Calculations on a Mo0.25W0.75Te2/SnSe2 heterobilayer with r2SCAN+rVV10 with HSE06 band edges (remark: unreliable, as it has next to no gap; this method failed a lab check: barrier for holes) yield a hole barrier from the lower sheet into the upper of -1.31 eV.
Calculations on P6322 Ni3N(10-11) on P63/mmc MoSe2(0001) with r2SCAN+rVV10 (remark: this method failed a lab check: work of separation) yield a work of separation of 1.53 J/m².
With r2SCAN+rVV10, we obtain for Mg(10-10) [P6_3/mmc] grown on Ga2Te5(101) [I4/m], fit 4 (remark: this method failed a lab check: work of separation) a work of separation of 1.16 J/m².
Calculations on Ta2AlC(0001) [P6_3/mmc] grown on ZnS(110) [F-43m] with r2SCAN+rVV10 (remark: this method failed a lab check: work of separation) yield a work of separation of 2.71 J/m².
Calculations on GeO2(100) [P4_2/mnm] grown on Lu2O3(110) [Ia-3] with r2SCAN+rVV10 yield a work of separation of 1.04 J/m², a shortest distance across of 1.77 Å and an interface dipole of 1.91 eV.
With r2SCAN+rVV10, we obtain for Co2AlSi2(0001) [P-3m1] grown on Na2S(111) [Fm-3m] a shortest distance across of 2.83 Å and an interface dipole of 1.50 eV.
With HSE06+SOC, we obtain for GaAs/In0.5Ga0.5As0.25P0.75 on a (001) GaAs substrate an electron barrier from the first layer into the second of 0.0444 eV, a hole barrier from the first layer into the second of 0.283 eV, a theoretical first layer's gap of 1.30 eV and a theoretical second layer's gap of 1.63 eV.
With r2SCAN+rVV10 with HSE06 band edges, we obtain for ScF3(100) [Pm-3m] on a Li3TaO4(001) [C2/c] substrate a valence offset (film less substrate) of -2.07 eV and a conduction offset (film less substrate) of 0.566 eV.